DFT results

We ran r²SCAN+rVV10 on ordered Sn0.25Si0.75 [P-6m2, No. 187] (-0.5% uniaxial strain along [0001]) and found that its density of states within about 0.2 eV of the Fermi level is 0.096 states/eV per atom.
We ran DFT-PBEsol on CaY2Pt3 [P4/mmm] (on the lattice of CaSc2Pt3) and found that its resistivity from phonons at 300 K (in the basal plane) is 6.837 μΩ cm, its resistivity from phonons at 300 K (along c) is 6.819 μΩ cm, its electron-phonon coupling constant λ is 0.234 and its electrons' mean free path at 300 K is 15.07 nm.
We ran GW (G0W0@r²SCAN) on Li3ReO4 [I-42m] (at 5 GPa) and found that its computed smallest direct gap is 2.333 eV.
When Rb3PSe4 [I-43m] (on the lattice of Rb3SbSe4) is calculated with vdW-DF2, the computed smallest direct gap is 1.515 eV.
When Ti3CuB4 (titanium copper boride) [Pmmm, No. 47] is calculated with PET-OMAD-S (machine-learned potential), the bulk modulus is 196 GPa.
We ran r²SCAN+D3(BJ)-ATM on Ba2ZnO3 (barium zinc oxide) [Pnma, No. 62] and found that its formation energy is -2.5 eV per atom.
When LiGaSeS [I212121] (+0.75% biaxial strain in the (001) plane) is calculated with DFT-r2SCAN, the energy relative to the unstrained cell is 0.324 meV/atom and the mean in-plane stress, positive in tension is 0.315 GPa.
We ran DFT-PBEsol on ordered W2.5Mo0.5Al [P-4m2, No. 115] and found that its resistivity at 300 K is 23 μΩ cm.